Calculated properties

We ran DFT (PBE) on LiScPt (F-43m) and found that its formation energy is -0.67 eV/atom.

We ran r²SCAN+rVV10 on LiCa$_2$CuBi$_4$ (#115) and found that its total solar absorptance of a smooth, flat surface is 35 %, its LSPR quality factor −ε′/ε″ (λ = 633 nm) is 1.35, its optical reflectivity at a wavelength of 633 nm is 65 %, its luminous transmittance in daylight (10 nm film) is 65 % and its polarised reflectance contrast ΔR at 633 nm is 49 points.